Computed values

According to r2SCAN+U, Ba3Cr2O8 (barium chromate(V)) (Cc) has a mean Bader charge (Ba) of 1.64 e, a mean Bader charge (Cr) of 2.07 e and a mean Bader charge (O) of -1.13 e. At the r2SCAN with spin–orbit coupling level, Ba2Ti3Ta4O18 (P21/c) shows a valence spin splitting of 0.00 meV, a valence spin splitting coefficient α of 0.00 eV Å, a conduction spin splitting of 0.00 meV and a conduction spin splitting coefficient α of 0.00 eV Å. According to r2SCAN, the Ti-V compound Ti2V11 (R-3m) has a formation energy of 0.09 eV/atom. According to r2SCAN+rVV10, RbTlSn2Br6 (C2/c) has an energy above hull of 52 meV/atom, a cohesive energy of 2.97 eV/atom, a density of 4.60 g/cm³ and a formation energy with spin-orbit coupling of -1.044 eV/atom. According to r2SCAN+rVV10, the lanthanum yttrium telluride LaY2Te4 (Cmcm) has an interband ε2 (3 eV) of 9.8 and an interband ε2 (5 eV) of 9.0. According to r2SCAN, the Mo-Pd compound MoPd (Pmma) has an electrons per atom (filled shells, Mo 4d) of 5.2, a band centre from the Fermi level (filled shells, Mo 4d) of -2.47 eV, an electrons per atom (filled shells, Pd 4d) of 9.1 and a band centre from the Fermi level (filled shells, Pd 4d) of -3.85 eV. According to r2SCAN+rVV10, the sodium barium uranium sulfide NaBa3US6 (R-3c) has a mean Bader basin volume (Na) of 9.9 Å³, a mean Bader basin volume (Ba) of 27.0 Å³, a mean Bader basin volume (U) of 17.7 Å³ and a mean Bader basin volume (S) of 32.9 Å³. According to r2SCAN, the 237Np Mössbauer spectrum of lanthanum neptunium nitride La2NpN4 (Pbam) has an isomer shift against NpAl2 (Np) of -46 mm/s. According to r2SCAN, KEuAsO4 (P21/m) has an energy above hull of 96 meV/atom, a cohesive energy of 4.66 eV/atom and a density of 4.49 g/cm³. At the r2SCAN shifted to the HSE06 gap level, the sodium praseodymium holmium sulfide Na2PrHoS4 (P2/m) shows a refractive index at long wavelengths of 2.23, an electronic permittivity of 4.98, a refractive index at 589 nm of 2.35, a birefringence at long wavelengths of 0.126, a birefringence at 589 nm of 0.157 and a Abbe number of 14. According to r2SCAN, Ag2 Ba1 Ge1 S4 (I222) has a formation energy of -0.93 eV/atom. According to r2SCAN, the manganese tin sulfide Mn2SnS4 (Imma) has a volume of 20.8 Å³/atom. According to r2SCAN+rVV10, the sodium platinum bromide Na2PtBr5 (Cmcm) has a colour CIELAB (L*) of 62, a colour CIELAB (a*) of 2, a colour CIELAB (b*) of 22 and a colour CIELAB (C*) of 22. According to r2SCAN+rVV10, Br1 I2 Tl3 (Immm) has a quadrupole coupling size (Br) of 10.8 MHz and a highest NQR line (Br) of 6.09 MHz. At the r2SCAN+rVV10 shifted to the HSE06 gap level, the lanthanum cerium bromide LaCeBr6 (Amm2) shows a refractive index at long wavelengths of 1.89, an electronic permittivity of 3.58, a refractive index at 589 nm of 1.92, a birefringence at long wavelengths of 0.079, a birefringence at 589 nm of 0.084 and a Abbe number of 44. At the r2SCAN+rVV10 level, EuAu3(CN)6·3H2O (P6_3/mcm) shows a nearest neighbours (O–H) of 0.97 Å, a nearest neighbours (C–N) of 1.16 Å, a nearest neighbours (Au–C) of 1.98 Å and a nearest neighbours (Eu–O) of 2.40 Å.